| formula | system | method | remark | thermodynamic threshold (T = 0 K) [eV] |
|---|---|---|---|---|
| polar dissociation of an isolated TeOF2 molecule to TeF2⁺ and O⁻ by electron impact | - | B2GP-PLYP-D3(BJ)//ωB97X-D3(BJ) | not checked against measurements | 12.16 |
| production of O2CH⁻ plus Ca(O2CH) by dissociative attachment of a free electron to vapor-phase Ca(O2CH)2 | - | PBE0-D3(BJ)//ωB97X-D3(BJ) | not checked against measurements | 2.23 |
| the gas-phase dissociative ionization e⁻ + InMe3(PH3) → InMe2(PH3)⁺ + CH3 + 2 e⁻ | - | ωB97M-V//ωB97X-D3(BJ) | not checked against measurements | 8.05 |
| electron-attachment-induced cleavage of vapor-phase AlCl2(OH) into neutral AlCl(OH) and the atomic chlorine anion | - | ωB97M-V//ωB97X-D3(BJ) | not checked against measurements | 1.50 |
| gas-phase ion-pair formation e⁻ + CuCl(NCMe) → Cu(NCMe)⁺ + Cl⁻ + e⁻ | NCMe: acetonitrile | PBE0-D3(BJ)//ωB97X-D3(BJ) | not checked against measurements | 7.10 |
| Cl atom elimination from BCl(NH2)2 upon gas-phase electron capture to leave the B(NH2)2⁻ anion | - | ωB97M-V//ωB97X-D3(BJ) | not checked against measurements | 5.34 |
| gas-phase dissociative ionization e⁻ + Ni(EtCp)H → NiH⁺ + EtCp + 2 e⁻ | - | B2GP-PLYP-D3(BJ)//ωB97X-D3(BJ) | not checked against measurements | 11.23 |
| the gas-phase dissociative ionization e⁻ + HfCl3(OtBu) → HfCl3⁺ + OtBu + 2 e⁻ | - | PBE0-D3(BJ)//ωB97X-D3(BJ) | not checked against measurements | 13.12 |
| electron-attachment-induced cleavage of vapor-phase AlH2(AsH3) into neutral AlH(AsH3) and the atomic hydrogen anion | - | r2SCAN-D4//ωB97X-D3(BJ) | not checked against measurements | 1.89 |
| the gas-phase dissociative ionization e⁻ + TaMeCl2 → TaMeCl + Cl⁺ + 2 e⁻ | - | B2GP-PLYP-D3(BJ)//ωB97X-D3(BJ) | not checked against measurements; a ground state's spin is unsure | 18.05 |
| the gas-phase dissociative ionization e⁻ + CrO2(OH) → CrO(OH) + O⁺ + 2 e⁻ | - | B2GP-PLYP-D3(BJ)//ωB97X-D3(BJ) | not checked against measurements; the double hybrid and the other functionals disagree; spin-contaminated | 17.37 |
| electron-induced loss of a singly charged fluorine cation from gas-phase SnH2F2 leaving neutral SnH2F and 2 free electrons | - | CCSD(T)//ωB97X-D3(BJ) | not checked against measurements | 22.45 |
| gas-phase dissociative electron attachment e⁻ + SnMe2(NH2) → SnMe2⁻ + NH2 | - | B2GP-PLYP-D3(BJ)//ωB97X-D3(BJ) | not checked against measurements | 1.35 |
| the gas-phase dissociative ionization e⁻ + InF2(NH2) → InF(NH2) + F⁺ + 2 e⁻ | - | PBE0-D3(BJ)//ωB97X-D3(BJ) | not checked against measurements | 21.88 |
| the gas-phase ion-pair formation e⁻ + TaMeCl4 → TaMeCl3⁺ + Cl⁻ + e⁻ | - | r2SCAN-D4//ωB97X-D3(BJ) | not checked against measurements | 7.08 |
| TaCl4⁻ + NSi2H6 channel of dissociative attachment to TaCl4(NSi2H6) in the gas phase | - | PBE0-D3(BJ)//ωB97X-D3(BJ) | not checked against measurements; a ground state's spin is unsure | 2.05 |
| the gas-phase dissociative electron attachment e⁻ + Hdmpd → CH3C(CH)CH3 + CH3CCH2⁻ | parent molecule: 2,4-dimethyl-1,3-pentadiene | r2SCAN-D4//ωB97X-D3(BJ) | not checked against measurements | 3.92 |
| gas-phase dissociative ionization e⁻ + SbHMe → SbH + CH3⁺ + 2 e⁻ | - | ωB97M-V//ωB97X-D3(BJ) | not checked against measurements | 11.97 |
| electron ionization of gaseous RuH(CO)3 with neutral loss of RuH(CO)2 to leave CO⁺ and 2 free electrons | - | r2SCAN-D4//ωB97X-D3(BJ) | not checked against measurements | 15.65 |
| the gas-phase dissociative electron attachment e⁻ + SnCl(NH2)3 → Sn(NH2)3 + Cl⁻ | - | CCSD(T)//ωB97X-D3(BJ) | not checked against measurements | 0.43 |
| gas-phase ion-pair formation e⁻ + BMe(OH)2 → BMe(OH)⁺ + OH⁻ + e⁻ | - | PBE0-D3(BJ)//ωB97X-D3(BJ) | not checked against measurements | 10.81 |
| gas-phase dissociative electron attachment e⁻ + WO(OMe) → W(OMe)⁻ + O | - | ωB97M-V//ωB97X-D3(BJ) | not checked against measurements | 6.73 |
| dissociative electron ionisation of an isolated AlH2Cl molecule into AlH2⁺, atomic chlorine and 2 outgoing electrons | - | PBE0-D3(BJ)//ωB97X-D3(BJ) | not checked against measurements | 12.22 |
| electron-induced loss of a singly charged bromine cation from gas-phase CF2BrCF2Br leaving neutral CF2BrCF2 and 2 free electrons | parent molecule: 1,2-dibromotetrafluoroethane | r2SCAN-D4//ωB97X-D3(BJ) | - | 14.56 |